DFT results

compound, space group, theory, result
NaPd3AsP5, C2/c, r2SCAN, mean specific surface energy of the Wulff polyhedron 0.84 J/m^2; Wulff area fraction of the main facet family 52 %; flatness of the equilibrium crystal shape 2.12; elongation of the crystal's equilibrium form 1.03; nanoparticle formation energy (size 5 nm) -0.342 eV atom⁻¹
In2Hf4N3, P-3m1, r2SCAN, cell volume per atom 15.3 Å³/atom
Ir2Ga, Pnma, r2SCAN, shear modulus 107 GPa; modulus of elasticity 285 GPa
Ti3WC4 (10-14), R-3m, r2SCAN, γ_surf 2.51 J/m^2